r2SCAN shifted to the HSE06 gap gives GaSnF5 in C2/c, #15 a lowest photon energy with direct absorption coefficient α_dir ≥ 1 μm⁻¹ of 4.97 eV, a computed absorption onset relative to the band gap of 0.01 eV, a lowest photon energy with direct absorption coefficient α_dir ≥ 10 μm⁻¹ of 5.10 eV, a direct contribution to the absorption coefficient at 589 nm of 0.00 per μm and an ideal solar conversion efficiency of a 0.5 micron thick PV cell without phonon-assisted absorption of 0.0 %.
r2SCAN+rVV10 gives C9H4ClNO4 in P21/c, #14 a number of electrons in occupied 2p states per N atom of 1.8, an occupied N 2p band center relative to the valence band maximum of -8.10 eV, a number of electrons in occupied 3p states per Cl atom of 5.0 and an occupied Cl 3p band center relative to the valence band maximum of -3.47 eV.